Computed values

hydroxylated rutile SnO2(110) slab, 4.7 terminal OH and 4.7 μ-OH per nm², Si atom (in SiH3; bonded to 3 H, and to O of the surface) of the adsorbed product of the step O-H* + SiH3(NiPr2) → O-SiH3* + HNiPr2, θ = 0.78 nm⁻² by r2SCAN+rVV10 (remark: the product may have lower forms) => min. Si-H bond distance 1.48 Å, Si-H bond length (max) 1.50 Å, d(Si–O_surf) 1.64 Å, Δz above the uppermost heavy atom of the adsorbate-free surface 1.4 Å